DFT (r2SCAN) predicts that the point defect B_S (site 3 of 3) in monoclinic Pt2S3 in C2/m (1 in 18) (remark: doubtful: it includes the strain energy of another functional's geometry) has a substitutional energy of 0.85 eV.

MACE-MPA-0 (machine-learned potential) gives the point defect Zr_Ta (site 3 of 3) in tetragonal ordered TaW0.8Mo0.2 in P4/mmm (1 in 20) a substitutional energy of 0.77 eV.

DFT (PBEsol) predicts that the point defect O_F in rhombohedral PdPbF6 in R-3 (1 in 24) has a substitutional energy of 2.77 eV.

r2SCAN+rVV10 predicts that In substituting for Al in AgAlSe2O8 in C2/m (1 in 4) (remark: doubtful: it includes the strain energy of another functional's geometry) has a substitutional energy of 3.79 eV.

DFT (r2SCAN) gives N substituting for O (site 2 of 3) in BaSrRhO3 in C2/m (1 in 18) a substitutional energy of 4.49 eV.

r2SCAN+SOC gives the point defect W_Nb in hexagonal Zr3NbC2N2 in P-6m2 (1 in 4) (remark: doubtful: it includes the strain energy of another functional's geometry) a substitutional energy of 1.21 eV.

DFT (r2SCAN) predicts that the point defect Ti_V in rhombohedral Hf2Nb2VC5 in R3m (1 in 4) has a substitutional energy of -1.20 eV.

rev-vdW-DF2 predicts that the point defect Ga_Sn (14-fold site) in tetragonal Nb4Sn3 in I4/mmm (1 in 15) (remark: doubtful: it includes the strain energy of another functional's geometry) has a substitutional energy of -0.14 eV.

DFT (r2SCAN) predicts that Ge substituting for Al (next to 6 Ca and 3 Mg) in CaMgAl in P-62m (1 in 9) has a substitutional energy of -1.43 eV.

r2SCAN+rVV10 gives the point defect Ni_Co (site 1 of 3) in monoclinic UCo3 in C2/m (1 in 27) a substitutional energy of -0.24 eV.

DFT (r2SCAN) predicts that Na substituting for Pd (site 1 of 2) in D022 NbPd3 in I4/mmm (1 in 27) has a substitutional energy of 2.08 eV.

DFT (r2SCAN) gives the point defect Ge_C (next to 1 Si, 2 Ti and 1 W) in monoclinic WTi2SiC4 in Pm (1 in 16) a substitutional energy of 2.29 eV.

DFT (r2SCAN) predicts that the point defect Al_Fe (site 2 of 4) in rhombohedral ordered Ta0.25Nb0.75Fe2 in R3m (1 in 32) has a substitutional energy of -0.80 eV.

DFT (LDA) predicts that La substituting for Sr (9-fold site) in SrGe2 in Pnma (1 in 8) (remark: doubtful: it includes the strain energy of another functional's geometry) has a substitutional energy of -0.18 eV.

PET-OMat-S+D3(BJ) (machine-learned potential) predicts that Sb substituting for As (site 5 of 5) in In5Al3P3As5 in Pm (1 in 10) has a substitutional energy of 0.66 eV.

DFT (r2SCAN) gives Al substituting for Si in Rh3Si in I4/mcm (1 in 8) a substitutional energy of 0.23 eV.

PET-OMAD-S (machine-learned potential) gives P substituting for C (site 3 of 3) in Ta3Mo5C4N4 in Cm (1 in 8) a substitutional energy of 1.02 eV.

DFT (LDA) gives the point defect Co_Pd in cubic SrPd4In in F-43m (1 in 16) (remark: doubtful: it includes the strain energy of another functional's geometry) a substitutional energy of 1.39 eV.

HSE06+D3(BJ) gives the point defect Se_Te (site 5 of 5) in monoclinic ordered BiSbS0.5Te2.5 in Cm (1 in 15) (remark: doubtful: it includes the strain energy of another functional's geometry) a substitutional energy of -0.12 eV.

mBEEF gives As substituting for Ti in Ti2C in Fd-3m (1 in 32) (remark: doubtful: it includes the strain energy of another functional's geometry) a substitutional energy of 3.19 eV.

r2SCAN+rVV10 predicts that the point defect Mn_Co in cubic MoCoGa in F-43m (1 in 8) (remark: doubtful) has a substitutional energy of 1.16 eV.

hybrid DFT (HSE06) gives the point defect Te_Se in hexagonal Zr5Pb3Se in P6_3/mcm (1 in 4) a substitutional energy of 1.67 eV.

BLYP predicts that the point defect I_Se in trigonal ordered Bi2Se0.5S0.5 in P-3m1 (1 in 6) (remark: doubtful: it includes the strain energy of another functional's geometry) has a substitutional energy of -0.94 eV.

MACE-MPA-0 (machine-learned potential) predicts that the point defect In_Si in cubic CsKSiH6 in F-43m (1 in 8) has a substitutional energy of 1.86 eV.